Computed values

crystal & symmetry & system & method & remark & result & experimental value \\
\hline
Hf$_{2}$Zr$_{6}$ON & Fm$\bar{3}$m & - & MACE-MPA-0 (machine-learned potential) & - & G$_{H}$ 51.45 GPa; E$_{VRH}$ 134.9 GPa; maximum zone-centre phonon frequency ω$_{max}$ of the modelled cell 494.5 cm-1; HfZr$_{3}$O–HfZr$_{3}$N mixing energy (Pm$\bar{3}$m endmembers as reference) 7.836 meV atom⁻¹; Hill-averaged Poisson ratio 0.311; polycrystalline longitudinal sound velocity 4.782 km/s & - \\
YCo$_{2}$Ga$_{2}$(100) surface & I4/mmm & 6.0 Å slab & HSE & - & DOS within ~0.2 eV of E$_{F}$ 0.646 states/eV per atom & - \\
ZrNbN & P4/nmm & - & GGA-PBEsol & - & V/N 14.1 Å3/atom & - \\
Fe$_{5}$USi$_{3}$ & P4/mmm & germanium-on-silicon substitution ($\mathrm{Ge_{Si}}$) (8-fold site), 1 in 12 & GGA-PBEsol & doubtful & DOS within ~0.4 eV of E$_{F}$ 1.064 states/eV per atom; spin polarisation near the Fermi level -31.44 %; net spin magnetization integrated over the cell 11.35 Bohr magnetons; highest spin moment of any atom 2.331 Bohr magnetons & - \\
Mg2SiO4 & Cmc21 & Ge substituting for Mg (6-fold site), 1 in 20 & r²SCAN & - & substitutional energy 6.03 eV & - \\
CoAuCuSn$_{3}$(10$\bar{1}$0) surface & P$\bar{3}$m1 & 10.6 Å slab & HSE & - & DOS within ~0.2 eV of E$_{F}$ 0.411 states/eV per atom & - \\
Ra2AuO3 & - & (001) film, about 13 Å thick (on the ordered crystal's own axes), with Ba for the outermost Ra & GGA-PBEsol & - & workfunction 1.77 eV & - \\
Mg2Cd8S6Te3Se & Pm & - & HSE & - & density ρ 4.713 g/cm3; avg. NN distance r$_{NN}$ 2.591 Å; a 7.445 Å; lattice constant b 4.302 Å; unit cell dimension c 17.80 Å; lattice parameter β (conventional cell) 97.98 ° & - \\
Cd3ZnS3Te & Pm & - & GGA-PBEsol & - & average electron effective mass 0.11 m_e & - \\
cubic Hf$_{3}$N$_{4}$ & - & Zn substitutional on Hf, Zn doping level: 4.17% & HSE & - & calculated max. energy gap near E$_{F}$ 2.016 eV; calculated electronic gap between occupied and empty levels 0.000 eV & undoped Hf3N4 (cubic Th3P4 type, I-43d): band gap = 1.8 eV (nearly direct; spectroscopy combined with theory, soft X-ray spectroscopy) \\
RhPt$_{2}$Zn$_{3}$ & P4/mmm & - & HSE & - & calculated band-gap energy 0.00 eV & - \\
CaCu$_{2}$AsSb & P3m1 & - & AM05 & - & DOS within ~0.4 eV of E$_{F}$ 0.477 states/eV per atom & - \\